## hexagonal GaN, Fe_Ga-H_i complex, charge +1, spin 5/2, about C3v symmetry, nucleus: Ga with 4 N at 1.94 to 1.95 Å, 3.32 Å from the atom with the most spin, mean of 6 alike
hybrid DFT (HSE06) results
C_Q(⁶⁹Ga): 4.39 MHz
η: 0.78
Voronoi spin population of the atom: 0.011 electrons
local s-channel spin population (PAW-sphere projection): 0.002 electrons
integrated p spin density inside the atomic PAW sphere: 0.006 electrons
integrated d spin density inside the atomic PAW sphere: 0.004 electrons

## beta-Ga2O3 [C2/m], vacancy of Ga, charge 0, spin 1/2, on the Ga site with 4 O at a mean 1.84 Å, about C1 symmetry, nucleus: Ga with 4 O at 1.80 to 1.99 Å, 2.76 Å from the atom with the most spin
DD-PBE0 on HSE06 geometries results
remark: this charge is never the stable one
C_Q(⁶⁹Ga): 50.2 MHz
Voronoi spin population of the atom: -0.001 electrons

## InGaZnO4 (indium gallium zinc oxide) [P2/m, no. 10], P_O defect, Ga and Zn ordered in rows, charge +2, spin 1/2, on the O site with 2 Ga and 2 Zn at a mean 2.03 Å, about C1 symmetry, nucleus: Ga with 4 O at 1.85 to 2.18 Å and 1 P at 2.32 Å, 2.32 Å from the atom with the most spin
r²SCAN on HSE06 geometries results
remark: this charge is never the stable one
C_Q(⁶⁹Ga): 23.7 MHz
Voronoi spin population of the atom: 0.022 electrons